First-principles data

In₃AlGa₂Se₆, sheet, +2.4% biaxial strain in its plane by DFT-PBEsol (remark: doubtful) → electron affinity 4.67 eV
BiSbSe3, sheet by DFT-PBEsol → electron affinity 5.05 eV
SnPt₃Se₈, sheet by DFT-PBEsol → electron affinity 4.57 eV
Sn₃GeSSe₂Te, sheet by DFT-PBE (remark: doubtful) → electron affinity 3.46 eV
Sn₃PbS₂Se₂, sheet, +1.5% biaxial strain in its plane by DFT-PBEsol (remark: doubtful) → electron affinity 3.19 eV
As₂Se₃, sheet, +1.6% uniaxial strain along a shortest lattice vector, other dimensions held by DFT-PBEsol → electron affinity 3.78 eV
Sb₂Se₂Te, sheet, +0.8% biaxial strain in its plane by HSE06@PBE (remark: doubtful) → electron affinity 4.60 eV
In2Ga2Se3Te, sheet by HSE06@PBE (remark: doubtful) → electron affinity 3.79 eV
MoSSe, sheet, +1% uniaxial strain in its plane, at right angles to a shortest lattice vector by DFT-PBE (remark: doubtful) → electron affinity 4.32 eV
WSSe, sheet by DFT (LDA) → electron affinity 3.92 eV
CdCl₂, sheet by WC → electron affinity 4.25 eV
TlBr, sheet, +0.8% biaxial strain in its plane by HSE06@PBE → electron affinity 2.31 eV
In5GaSe6, sheet, +3% biaxial strain in its plane by PBE+rVV10L → electron affinity 4.63 eV
Cu₂WS₄, sheet, +4% uniaxial strain in its plane, at right angles to a shortest lattice vector, other dimensions held by DFT-PBEsol → electron affinity 4.22 eV
Sn₃S₄Se₂, sheet, +1% biaxial strain in its plane by HSE06@PBE (remark: doubtful) → electron affinity 4.88 eV
HgZnCl4, sheet by DFT (LDA) → electron affinity 4.85 eV
ordered Cd₀.₅Zn₀.₅Cl₂, sheet by DFT-PBE → electron affinity 3.87 eV
Bi₂Te₃, sheet by WC → electron affinity 4.32 eV
ordered PbS₀.₅Se₀.₅, sheet by DFT-PBE (remark: doubtful) → electron affinity 2.99 eV
BiAsSe₂Te, sheet by DFT-PBEsol → electron affinity 5.03 eV
MoTe₂, sheet by DFT-PBE → electron affinity 3.80 eV
SnBiSbTe₄, sheet by DFT-HSE06 (remark: doubtful: the step to a band edge, which was taken from another method's bands, may not hold here) → electron affinity 4.09 eV
In₂GaSe₂S, sheet, +0.75% uniaxial strain along a shortest lattice vector by HSE06@PBE → electron affinity 4.12 eV
Sn₃CdO₄, sheet, on the lattice of Sn3ZnO4 by HSE06@PBE (remark: doubtful) → electron affinity 3.72 eV